First-principles data

Q: What does r2SCAN+rVV10 give for MoOCl4 adsorbed on Ir(111), with a quarter layer of O in fcc hollows (2×2) (coverage 0.98 per nm², intact) (remark: at best metastable, as a reacted form is lower in r2SCAN+rVV10)?
A: The min. d(Cl–Ir), adsorbate Cl to surface Ir is 2.41 Å, the min. d(O–Ir), adsorbate O to surface Ir is 2.13 Å, the min. d(Mo–O), adsorbate Mo to surface O is 2.05 Å, the largest adsorption-induced change in Mo-Cl bond length is 0.350 Å and the largest adsorption-induced change in Mo-O bond length is 0.097 Å.

Task: estimate the rev-vdW-DF2 result for AlCl3F adsorbed on IrAl(110) exposing both Al and Ir atoms (remark: some starts fell apart, so it may be short-lived).
Answer: minimum bond length from adsorbed-species chlorine to surface iridium 2.60 Å, minimum bond length from adsorbed-species fluorine to surface aluminum 1.95 Å, longest Al-Cl bond length in the adsorbate 2.18 Å and length of the Al–F bond in the adsorbed state 1.74 Å